Computed values

According to DFT-r2SCAN, a neutral missing aluminum atom (site 6 of 6) in TaNb2MoAl12 (Pmmm, No. 47) (32-atom host supercell) has a mean outward shift of the defect site's first shell of neighbours of -0.057 Å and a largest shift of a host atom of 0.133 Å.
According to DFT-PBE, a neutral tin-on-copper antisite (site 3 of 3) in Cu5AuSn2 (Amm2, No. 38) (vs. pure elements, 32 atoms/cell) has a defect formation energy of 1.1 eV.
At the PBE0@PBE level, ilmenite-type MgGeO3 (10-11) (8.2 Å thick) shows an electron affinity of 2.8 eV.
According to DFT-PBEsol, SnGeSi (Imm2) has a lattice constant a of 4.142 Å, a lattice constant b of 4.160 Å, a lattice constant c of 17.67 Å, a density of 4.786 g/cm³, a mean distance to the nearest neighbour of 2.516 Å and a shortest distance between two atoms other than H of 2.423 Å.
At the DFT-PBEsol level, corundum-type Ga2O3 (0001) (6.7 Å thick) shows a mean distance to the nearest neighbour of 1.866 Å, a distance between the film's outermost nuclei of 4.505 Å and a shortest distance between two atoms of 1.781 Å.
According to DFT-PBE, a neutral Hf vacancy in HfZrO4 (Cmmm) (24-atom cell) has a mean outward shift of the defect site's first shell of neighbours of 0.225 Å and a largest shift of a host atom of 0.580 Å.
At the DFT (LDA) level, aluminum replacing magnesium in Mg2Sc (P63/mmc, No. 194) (x_Al = 25%) shows a density of states within about 0.4 eV of the Fermi level of 0.972 states/eV per atom.
At the PW91 level, ordered In0.5Ga0.5Bi (001) (P42/nmc, No. 137) (9.9 Å thick) (remark: doubtful) shows a density of states within about 0.2 eV of the Fermi level of 0.363 states/eV per atom.
At the DFT-PBE level, a (100)-cut slab of ordered Mg0.75Zn0.25O (thickness ≈ 8 Å, Sn substituted for the outermost Mg) shows a mean distance to the nearest neighbour of 2.080 Å, a height between the outermost atoms of 8.559 Å and a distance from a replaced site to the nearest atom of the rest of the film of 2.196 Å.
According to DFT (LDA), MgCd2ZnO4 (P3m1, No. 156) (remark: doubtful: the gap is so narrow that the bands may be crossed or inverted) has a theoretical band gap of 0.1 eV.
According to DFT-r2SCAN, RuNiAl3 (100) (I4mm, No. 107) (7.6 Å thick) has a density of states within about 0.2 eV of the Fermi level of 0.438 states/eV per atom.
At the DFT-PBE level, Mg3CdS4 (Pm-3m) shows a mean electron mass of 0.19 electron masses.
At the HSE06@PBE level, Pb6S3Se2Te (100) (C2/m, No. 12) (19.2 Å thick) shows an ionization potential of 4.6 eV.
According to DFT-r2SCAN, a sheet of SnGeBi4Te8 (Cm) (2 layers) has a theoretical band gap of 0.0 eV.
At the LAK level, a neutral magnesium-on-silver antisite (site 1 of 2) in MgAg3 (I4/mmm, No. 139) (32-site supercell, μ_Ag at the Ag-rich limit) (remark: doubtful: it includes the strain energy of another functional's geometry) shows a defect formation energy of -0.2 eV.
In experiments on PbS (Fm-3m), the electron affinity is 4.6 eV (300 K). According to DFT-r2SCAN, rock-salt PbS (001) (14.8 Å thick) has an electron affinity of 3.3 eV.
At the DFT-PBEsol level, Cu2GaBi (11-20) (P-6m2, No. 187) (8.1 Å thick) shows a density of states within about 0.2 eV of the Fermi level of 0.540 states/eV per atom.
According to LDA (VWN), a freestanding sheet of HfVTe4 (P2/m, No. 10) (1L) has a net moment of 0.2 μB per atom.
According to PET-OMat-S (machine-learned potential), Bi substituting for Sn in CdZnSnO4 (Pmma) (1 in 4) has a substitution energy of 2.2 eV.
At the DFT-PBEsol level, CaN2 (100) (I4/mmm, No. 139) (8.9 Å thick) shows a theoretical band gap of 0.0 eV.
According to PBE+D3(BJ), a sheet of TaSnS4 (P2/m) (2 layers) has a mean distance to the nearest neighbour of 2.485 Å, a height between the outermost atoms of 8.582 Å and a mean spacing of the layers of 5.670 Å.
According to DFT-PBEsol, a (110)-cut slab of Al (ca. 7 Å thick) has a density of states within about 0.2 eV of the Fermi level of 0.400 states/eV per atom.
According to DFT-PBE, bismuth replacing tin (site 2 of 2) in PdAuSn8 (C2, No. 5) (1 of 24 replaced) (remark: doubtful: it includes the strain energy of another functional's geometry) has a substitution energy of 0.2 eV.
According to DFT-PBE, Hg2AsI (11-20) (R3m, No. 160) (4.5 Å thick) has an electron affinity of 2.9 eV.